Simulation summary

4H-carborundum, Cl<sub>C</sub> defect, 4H polytype, charge +1, on the C site with 4 Si at 1.88 to 1.90 Å, atom: Cl with 4 Si at 2.25 to 2.62 Å, part of the defect by r2SCAN ΔSCF (remark: such values missed their lab check, which had only other elements; the ground state's spin is unsure) -> core-level Cl 2p binding-energy shift (relative to Cl on C's site at charge +3) -1.14 eV, initial-state part of the Cl 2p shift (relative to Cl on C's site at charge +3) -1.17 eV, final-state (screening) part of the Cl 2p shift (relative to Cl on C's site at charge +3) 0.03 eV
Ge(100)-(2×1), with one OH and one H on each dimer, and every OH on the same side of the row, C atom (in C2H6Ga; bonded to 3 H and Ga; one of 2 alike) of the adsorbed product of the step O-H* + GaMe3 → O-GaMe2* + CH4, coverage 0.78 per nm² by PBEsol ΔSCF on r2SCAN+rVV10 geometries (remark: its lab check passed, but had no case like this; the product may have lower forms) -> core-level C 1s binding energy (from the vacuum level of the adsorbate-free surface, calibrated to one measured line) 288.41 eV
ligand release Al(N(CH<sub>3</sub>)<sub>2</sub>)(C<sub>2</sub>H<sub>5</sub>)<sub>2</sub>* → Al(C<sub>2</sub>H<sub>5</sub>)<sub>2</sub>* + N(CH<sub>3</sub>)<sub>2</sub>* on the Al-terminated D023 ZrAl<sub>3</sub>(110) slab by rev-vdW-DF2 (remark: this method missed its lab check; a stray imaginary mode, so a lower structure may lie near; a reactant or product has no intact minimum; further bonds break past the saddle) -> activation barrier from the adsorbed reactant 0.60 eV, energy of the transition state relative to the gas-phase reactant -1.53 eV
BiSbTe<sub>3</sub> (P2/m, no. 10), Rh<sub>Sb</sub> defect, an ordered alloy by r2SCAN+rVV10 -> Bader charge of the Rh atom (defect charge 0) -0.01 e
monoclinic zirconium(IV) oxide, N<sub>i</sub> defect, net spin 1 μB at charge -2 and 0 μB at charge -3 by DD-r2SCAN (remark: one charge is never the lowest (negative U); the carrier changes its orbital on the way; the host also self-traps holes; from an extrapolated curve; such barriers missed their lab check, and real ones can be far lower) -> classical capture barrier from the configuration-coordinate curves (hole capture at charge -3) 0.49 eV
gaseous SiOCl2, name: dichlorooxosilicon by binary-encounter-Bethe (BEB) theory on G0W0 levels//ωB97X-D3(BJ) (remark: not checked against measurements) -> total electron-impact ionization cross section at 12 eV 0.0428 Å², total electron-impact ionization cross section at 15 eV 0.889 Å², total electron-impact ionization cross section at 20 eV 3.34 Å², total electron-impact ionization cross section at 30 eV 6.82 Å², total electron-impact ionization cross section at 50 eV 9.80 Å², total electron-impact ionization cross section at 70 eV 10.5 Å²
free-standing (101)-oriented anatase TiO<sub>2</sub> film (I41/amd, 6 cation layers thick), 2×1 cell, bare, doped with 2 Lu for Ti and 1 O vacancy per 39 Å² cell, dopants in the outermost cation layer by one-shot HSE06 on r2SCAN+rVV10 orbitals and geometries (remark: not checked against measurements) -> solution energy (taking up bixbyite Lu2O3 and giving off rutile TiO2) 0.934 eV per Lu
initially bare ZrN(100), after adsorbing 7.2 Cl per nm², 0.84 nm² cell by r2SCAN+rVV10 -> mean Bader charge (added Cl bonded to 1 Zr) -0.62 e, mean Cl-Zr bond length (added Cl bonded to 1 Zr) 2.373 Å
titanium(IV) carbide (Fm-3m, no. 225), F<sub>i</sub> defect, F takes a site of C and pushes that atom out, under 1 bar of F2, if no compound forms by r²SCAN (remark: not checked against measurements; beyond the dilute limit, so only a formal value) -> log10 of the solubility in F atoms per host atom (100 °C) 8.3, log10 of the solubility in F atoms per host atom (400 °C) 3.0, log10 of the solubility in F atoms per host atom (800 °C) 0.6
S diffusion along the coincidence interface of Rh(111) with bcc Ta(110), matched at 6:5 surface cells, rotated by 19.5°, Ta strained by -0.4% and -2.4% by RPBE (remark: the same calculation in r2SCAN missed its lab check; an idealized interface; may depend on the cell's width; metastable, as the host can rebuild around the defect; the defect probably lies lower away from the interface) -> segregation energy from its most stable site in bulk Rh (negative if bound) -0.89 eV
amorphous In-Ga-Zn-O (In:Ga:Zn = 2:1:1), Ga atom (with a share of the trapped electrons; neighbours O at 1.84, 1.87 and 1.90 Å; nearest metal In at 2.65 Å; 1.56 Å from the defect) at an O vacancy with one H 2.6 Å away (charge -1; as H on metal; the missing O was bonded to 1 In, 1 Ga and 2 Zn; the metals nearest to the vacant site are Ga at 1.6 Å, In at 1.7 Å, Zn at 2.2 Å, Zn at 2.3 Å and Zn at 3.6 Å) by HSE06 on r2SCAN geometries (remark: such values missed their lab check; a learned potential made the glass; metals trap two of the electrons, and in HSE06 such forms are almost never as stable as charge +1) -> quadrupole coupling C_Q of ⁷¹Ga 15.6 MHz, field-gradient asymmetry η 0.70
reaction IrCp(CO)2* → Ir(cyclo[CCHCHCHCH])(CO)2* + H* on Ir(211) precovered with 1.6 (Cp) per nm², 1.82 nm² cell by harmonic transition-state theory on RPBE//rev-vdW-DF2 (remark: may be too fast, as any rise to the separated fragments isn't counted) -> log10 of the forward rate constant in s⁻¹ (200 °C) 8.0, log10 of the forward rate constant in s⁻¹ (300 °C) 8.9, log10 of the forward rate constant in s⁻¹ (400 °C) 9.5, log10 of the reaction probability per collision from the gas (300 °C, if the layer doesn't block it) 0.0
S_O substitutional defect near the interface of amorphous HfO<sub>2</sub> on 1L MoS<sub>2</sub>, 0.9 Å into the amorphous HfO2 from interface 2, at a site bonded to 3 Hf by HSE06+D3(BJ) (remark: one site in one model; a nearby site is lower; a lower state of another sort isn't counted; includes a wider rearrangement of the stack; this method missed its lab check; includes rebonding) -> mass-weighted displacement ΔQ between the charge states (+2/0) 20.0 amu^½ Å
the intermediate in the aqueous oxidation of the Si-H bond of Si(SiH3)2F-H (a cluster model of silicon) by H2O2 with NH3, 3 further explicit waters, etchant at 1 mol/L, its parts already together, multistep oxidation; at this point: adduct by ωB97M-V/SMD//B3LYP-D4 -> Si-H Wiberg bond order (bond to the leaving group) 0.90, intrinsic atomic orbital charge on the central Si 0.77 e, intrinsic atomic orbital charge on the leaving H -0.18 e, Si-O Wiberg bond order (new bond) 0.43
SiMe3(NMe2) adsorbed on GaN(0001), with three F for every four top Ga atoms, coverage 0.95 per nm², intact by r2SCAN+rVV10 (remark: the slab has an unscreened polarization field; a bond of the surface opens) -> shortest bond from adsorbate N to surface Ga 2.10 Å, largest change in Si-N bond length on adsorption 0.165 Å, largest change in C-N bond length on adsorption 0.059 Å, largest change in Si-C bond length on adsorption -0.022 Å
gaseous Si(O)Me2, name: dimethyloxosilicon by G0W0@ωB97X-D3(BJ)//ωB97X-D3(BJ) -> binding energy of occupied level 7 (counted from the highest, with levels of like energy grouped) 15.9 eV